Calculated properties

amorphous Al2O3 with 7.2 OH per nm², reaction OctSH → C8H17S* + H* (by S-H scission; OctSH = 1-octanethiol), 2.22 nm² cell, gas at 10 Pa | transition-state theory on HSE06-D3(BJ)//r²SCAN+rVV10 (remark: r2SCAN+rVV10 missed its lab check on sticking probabilities; one patch of a glass that a learned potential made; the slab has a lower form; with estimated vibrations) | log10 of the rate constant of the reaction from the adsorbed state in s⁻¹ (250 °C) 6.4
Ru(0001) (clean surface), reaction [C4H7O2]* + Hf(NMe2)4 → NMe2* + [C4H7O2]Hf(NMe2)3* (Hf(NMe2)4 = tetrakis(dimethylamido)hafnium) at a full inhibitor layer of butanoic acid (bound by nPrCOOH → C4H7O2* + ½ H2; 6.3 per nm²), A = 1.57 nm², P = 10 Pa | transition-state theory on optB88-vdW//r²SCAN+rVV10 (remark: not checked against measurements; a surface atom is drawn up, over an unknown barrier; from a constrained structure, not a true saddle; its electronic state is in doubt; with estimated vibrations) | log10 of the rate constant of the reaction from the adsorbed state in s⁻¹ (250 °C) -75.6
amorphous Si3N4 with surface densities of 4.3 NH2 and 4.3 NH per nm², reaction [C4H7O2]* + HfCl4 → Cl* + [C4H7O2]HfCl3 at a full inhibitor layer of butanoic acid (bound by nPrCOOH + NH2* → C4H7O2* + NH3; 4.3 per nm²), A = 1.16 nm², P = 10 Pa | transition-state theory on HSE06-D3(BJ)//r²SCAN+rVV10 (remark: not checked against measurements; a higher saddle may lie on the way; an unconfirmed saddle; its edge-sharing tetrahedra may be unusually reactive; one patch of a glass that a learned potential made; the slab has a lower form; with estimated vibrations) | log10 of the rate constant of the reaction from the adsorbed state in s⁻¹ (250 °C) -17.5
amorphous SiO2 with 4.1 OH per nm², reaction O-[C4H12NSi]* + AlMe2(OiPr) → O-AlMe(OiPr)* + [C4H12NSi]Me (AlMe2(OiPr) = isopropoxodimethylaluminium) at a full inhibitor layer of bis(dimethylamino)dimethylsilane (bound by SiMe2(NMe2)2 + H* → SiC4H12N* + C2H7N; 2.1 per nm²), less one molecule per cell,, 1.45 nm² cell, gas at 10 Pa | transition-state theory on rev-vdW-DF2//r²SCAN+rVV10 (remark: not checked against measurements; one patch of a glass that a learned potential made; the reference layer relaxed to a lower form; the slab has a lower form; with estimated vibrations) | log10 of the rate constant of the reaction from the adsorbed state in s⁻¹ (250 °C) -9.3